- Cu(111) (bare) versus SiOCH, represented by methylated amorphous SiO2 with 2.8 Si–CH3 and 1.4 OH per nm², initial uptake of bis(cyclopentadienyl)ruthenium after the inhibitor butylphosphonic acid (100 Pa; a full layer wherever it stays), under 10 Pa of precursor: transition-state theory on optB88-vdW//r²SCAN+rVV10 (no better than guessing on published processes) (remark: r2SCAN+rVV10 missed its lab check on sticking probabilities; first steps on ideal surfaces, not a film's selectivity; one patch of a glass that a learned potential made; the slab may have a lower form; this approach missed its lab check on selectivity; uptake on Cu(111) is rough) log10 of the uptake rate on Cu(111) over that on SiOCH (150 °C) -22.4, log10 of the uptake rate on Cu(111) over that on SiOCH (250 °C) -18.0, log10 of the uptake rate on Cu(111) over that on SiOCH (350 °C) -15.0